Computed values

Crystal & Space group & Case & Method & Remark & Result \\
\hline
Rh₃Ge₂ & #164 & - & HISS & doubtful & density of states within about 0.4 eV of the Fermi level 0.217 states/eV per atom \\
GdPdBi & - & (110) film, ≈12-Å-thick layer & PBEsol & - & lattice constant a 4.713 Å; lattice constant b 6.665 Å; mean distance to the nearest neighbour 2.810 Å; height between the outermost atoms 9.731 Å \\
Sc4Zn & I4/mmm & (101) surface, 9.6 Å film & HSE12 & doubtful: it includes the strain energy of another functional's geometry & surface energy 1.44 J/m² \\
Y₂IrSi & #38 & - & PBEsol & - & formation energy -0.87 eV per atom \\
Cu2HgSiS4 & Pmn21 & Au substituting for Si, 1 in 4 & r²SCAN & - & lattice constant a 7.619 Å; lattice constant b 6.491 Å; lattice constant c 6.337 Å; mean distance from the doped site to its 4 nearest neighbours 2.411 Å; change in volume per atom 1.956 % \\
RbNa2Au3BiSb & R3m & - & HSE12 & - & computed band gap 0.82 eV \\
Au4Cu3In & C2/m & - & r2SCAN+SOC & - & density of states within about 0.4 eV of the Fermi level 0.284 states/eV per atom \\
La₃Ru₂Zn₉ & #12 & Ca atom occupying a La lattice site (17-fold site), sublattice concentration 1/6 & HSE06 & - & density of states within about 0.4 eV of the Fermi level 0.512 states/eV per atom \\
VNi₅In & #123 & neutral In antisite on the vanadium site, supercell size: 28 atoms & LDA & - & density of states within about 0.4 eV of the Fermi level 0.624 states/eV per atom \\
La₆In₂Al(101̄0) surface & #189 & 14.6 Å thick & HSE06 & doubtful: it includes the strain energy of another functional's geometry & surface energy 0.84 J/m² \\
AgSbSe & Pnma & - & LC-ωPBE & - & computed band gap 4.82 eV \\
Ir2In5 & C2/c & - & PET-OMAD-S (machine-learned potential) & - & volume 20.3 Å³ per atom \\
Ag₅Hg₄P₈Cl₅ & #12 & neutral vacancy on the P sublattice (next to 1 Ag, 2 Hg and 1 P), 44-atom supercell, referenced to the pure elements & HSE06 & doubtful: it includes the strain energy of another functional's geometry & formation energy 2.75 eV \\
Mg2YAu & Cmcm & (100) surface, 10.9 Å film & r²SCAN & - & surface energy 1.11 J/m² \\
Rb₂VSe₅(001) surface & #5 & 4.9 Å thick & PBEsol & not the ground state & ionization energy 3.56 eV \\
Cr₃C₂ & #63 & Sn atom occupying a Cr lattice site (site 1 of 2), sublattice concentration 1/18 & HSE06 & - & density of states within about 0.4 eV of the Fermi level 0.429 states/eV per atom \\
Sr₃Pd₂Ge₄(110) surface & #12 & 7.8 Å thick & HSE06 & doubtful: it includes the strain energy of another functional's geometry & surface energy 0.87 J/m² \\
PdAsN & #198 & - & SCAN & doubtful: it includes the strain energy of another functional's geometry & energy of mixing from PdN2 and PdAs2 in the Pa-3 structure 110.2 meV/atom \\
BaLaTe2 & R-3m & (11-20) surface, 7.0 Å film & r²SCAN & - & mean distance to the nearest neighbour 3.245 Å; distance between the film's outermost nuclei 4.809 Å; shortest distance between two atoms 3.150 Å \\
ordered Mg₁.₅Zn₀.₅Au & #123 & neutral vacancy on the Mg sublattice (next to 4 Au, 6 Mg and 4 Zn), supercell size: 24 atoms & BEEF-vdW & - & density of states within about 0.4 eV of the Fermi level 0.301 states/eV per atom \\
MnFe₂Ni₃ & #129 & - & PBEsol & - & computed band gap 0.00 eV \\
Ti₃Nb₂Al₂C₃ & #166 & neutral vacancy on the Al sublattice, 40-atom supercell, referenced to the pure elements & HSE06 & doubtful: it includes the strain energy of another functional's geometry & formation energy 3.60 eV \\
Cr₂B & - & (010) film, ≈7-Å-thick layer & HSE06 & - & density of states within about 0.2 eV of the Fermi level 0.595 states/eV per atom \\
VWC₂ & #123 & - & r²SCAN & - & volume 9.8 Å³ per atom \\